Within DFT-r2SCAN, Ta3VMoC5 (#8) is found to have a volume of 10.6 Å³/atom.

Pd3Co2In2 (#12) (+3% equibiaxial strain in (100), other strain components zero) was studied in DFT-PBEsol, where its spin polarisation near the Fermi level equals -54.44 %, its largest spin moment on one atom equals 1.665 μB, its energy relative to the unstrained cell equals 24.84 meV/atom and its mean in-plane stress, positive in tension equals 8.274 GPa.

Within GFN1-xTB (tight binding), PtCu6 (#148) is found to have a shear modulus (Hill average) of 19.67 GPa, a Young's modulus (Hill average) of 54.86 GPa, an elastic constant C11 of 119.7 GPa, an elastic constant C12 of 73.33 GPa, an elastic constant C13 of 67.35 GPa and an elastic constant C33 of 121.7 GPa.

C4H10N4O2 (P-1) (at 2 GPa) was studied in DFT (LDA) (remark: doubtful: the cell may not be fully relaxed), where its mean electron effective mass equals 2.07 m_e.